Q: What does DFT (r2SCAN) give for a free-standing 0.49 nm diameter [001] nanowire of Cu3Al (Pmmn) (with the a axis shorter than b, 7 atoms per repeat, as Al2Cu5) (remark: partly reconstructed from the ideal cut; magnetic here, unlike the bulk, perhaps spuriously; another spin state competes)?
A: The N(E<sub>F</sub>) is 0.161 states/(eV atom).

Q: What does RPBE on rescaled r²SCAN geometries give for a free-standing 2.15 nm diameter [111] nanowire of Al3Sc (Pm-3m) (151 atoms per repeat, as Al113Sc38)?
A: The N(E<sub>F</sub>) is 0.487 states/(eV atom).

Task: estimate the DFT (r2SCAN) result for a free-standing (101) nanofilm (thickness 0.75 nm) of CuAl<sub>2</sub> intermetallic (I4/mcm) (slab of 12 atomic layers cleaved to leave Al 0.34 Å above the underlying Cu plane on each face, upper face carrying an ordered array of 4.3 Cl adatoms per nm²).
Answer: density of states at the Fermi energy per conductor atom 0.467 states/(eV atom)

Task: estimate the PBEsol on rescaled r²SCAN geometries result for a free-standing (11-20) nanofilm (thickness 0.65 nm) of molybdenum phosphide MoP (P-6m2) (slab of 4 atomic layers, ordered Cl adlayer (5.6 atoms/nm²) on the top surface) (remark: functionals differ widely on its moments).
Answer: density of states at the Fermi energy per conductor atom 0.886 states/(eV atom)

Task: estimate the PBEsol on rescaled r²SCAN geometries result for a free-standing (101) nanofilm (thickness 1.88 nm) of Al<sub>3</sub>Hf intermetallic (I4/mmm) (D0₂₂ phase, N = 21 layers, Al-terminated both sides, cut at 0.90 Å above the next Al layer) (remark: partly reconstructed from the ideal cut).
Answer: N(E<sub>F</sub>) 0.284 states/(eV atom)

Q: What does RPBE on rescaled r²SCAN geometries give for a free-standing (112) nanofilm (thickness 1.13 nm) of niobium arsenide NbAs (I4<sub>1</sub>md) (10 atomic planes, different top and bottom terminations (top: Nb), ordered array of 3.2 F adatoms per nm² on the upper surface) (remark: functionals differ widely on its moments)?
A: The density of states at the Fermi energy per conductor atom is 0.622 states/(eV atom).

Task: estimate the PBEsol on rescaled r²SCAN geometries result for a free-standing 0.56 nm thick (100) film of PdSi (Pnma) (8 atomic layers, both faces Si-terminated and cut 0.97 Å above the next Pd layer).
Answer: N(E<sub>F</sub>) 0.500 states/(eV atom)

Task: estimate the r²SCAN on PBEsol geometries result for Mg randomly substituted for Ru in Ru (P6<sub>3</sub>/mmc) (12.0 for every 100 atomic sites of the perfect crystal).
Answer: N(E<sub>F</sub>) 0.83 states/(eV atom)

Task: estimate the RPBE on rescaled PBEsol geometries result for a free-standing (111) nanofilm (thickness 0.68 nm) of Pt (Fm-3m) (slab of 3 atomic layers, ordered O adlayer (7.5 atoms/nm²) on the top surface).
Answer: density of states at the Fermi energy per conductor atom 1.39 states/(eV atom)

Task: estimate the LDA on PBEsol geometries result for Al randomly substituted for Sc in Sc<sub>2</sub>Al intermetallic (P6<sub>3</sub>/mmc) (concentration 9% on the scandium sublattice, 5.9 per 100 sites overall).
Answer: N(E<sub>F</sub>) 1.0 states/(eV atom)

Task: estimate the DFT (PBEsol) result for randomly placed S atoms on Al sites in Al (Fm-3m) (5.8 per 100 lattice sites) (remark: many defects may have changed form on relaxing).
Answer: N(E<sub>F</sub>) 0.40 states/(eV atom)

Q: What does LDA on PBEsol geometries give for antisite mixing between the sublattices of CoAl intermetallic (Pm-3m) (long-range order parameter S = 0.75 (S = 1 fully ordered, S = 0 fully random), ferromagnetic starting moments) (remark: from only two cells)?
A: The N(E<sub>F</sub>) is 0.84 states/(eV atom) and the total energy per atom referenced to the perfect lattice is 0.201 eV atom⁻¹.

Task: estimate the r²SCAN on PBEsol geometries result for Ti randomly substituted for Rh in Rh (Fm-3m) (5.8 for every 100 atomic sites of the perfect crystal).
Answer: N(E<sub>F</sub>) 1.1 states/(eV atom)

Q: What does RPBE on rescaled r²SCAN geometries give for a free-standing (110) nanofilm (thickness 1.12 nm) of W (Im-3m) (slab of 5 atomic layers, ordered Cl adlayer (7 atoms/nm²) on the top surface)?
A: The density of states at the Fermi energy per conductor atom is 0.653 states/(eV atom).

Task: estimate the DFT (PBEsol) result for amorphous Ru54W36N10 (melt-quenched) (remark: not fully relaxed; a learned potential made the glass).
Answer: DOS at the Fermi level 0.77 states/(eV atom)

Q: What does LDA on PBEsol geometries give for randomly placed P atoms on Al sites in RuAl (Pm-3m) (6.1 per 100 lattice sites, or 12% of the Al sites)?
A: The N(E<sub>F</sub>) is 0.70 states/(eV atom).

Task: estimate the PBEsol on rescaled r²SCAN geometries result for a free-standing (10-10) nanofilm (thickness 0.8 nm) of Pd<sub>2</sub>Al<sub>3</sub> intermetallic (P-3m1) (7 atomic planes, top and bottom surfaces terminated by aluminum).
Answer: N(E<sub>F</sub>) 0.244 states/(eV atom)

Q: What does LDA on PBEsol geometries give for In randomly substituted for Si in titanium silicide TiSi<sub>2</sub> (Fddd) (concentration 4% on the silicon sublattice, 2.9 per 100 sites overall)?
A: The N(E<sub>F</sub>) is 0.41 states/(eV atom).

Task: estimate the LDA on PBEsol geometries result for a-Rh<sub>35</sub>Ta<sub>65</sub> (melt-quench model) (remark: a learned potential made the glass).
Answer: DOS at the Fermi level 0.85 states/(eV atom)

Task: estimate the PBEsol + non-self-consistent spin-orbit coupling on rescaled r²SCAN geometries result for a free-standing (110) nanofilm (thickness 0.64 nm) of OsAl intermetallic (Pm-3m) (3-layer slab).
Answer: N(E<sub>F</sub>) 0.884 states/(eV atom)

Q: What does DFT (PBEsol) give for Hf randomly substituted for Ir in Ir (Fm-3m) (2.9 for every 100 atomic sites of the perfect crystal)?
A: The N(E<sub>F</sub>) is 0.88 states/(eV atom).

Task: estimate the DFT (PBEsol) result for Sb randomly substituted for Al in NiAl intermetallic (Pm-3m) (concentration 6% on the aluminum sublattice, 2.8 per 100 sites overall).
Answer: N(E<sub>F</sub>) 0.39 states/(eV atom)

Q: What does LDA on PBEsol geometries give for randomly placed Al atoms on Ni sites in Ni3Al (Pm-3m) (5.8 per 100 lattice sites, or 8% of the Ni sites, begun with parallel moments) (remark: any ferromagnetism of this host is weak, and may not be real)?
A: The N(E<sub>F</sub>) is 0.71 states/(eV atom).

Task: estimate the DFT (PBEsol) result for a random distribution of silicon vacancies in nickel silicide Ni<sub>3</sub>Si (Pm-3m) (23% of Si sites or 5.8 defects per 100 total sites, initial magnetic moments parallel).
Answer: N(E<sub>F</sub>) 0.97 states/(eV atom)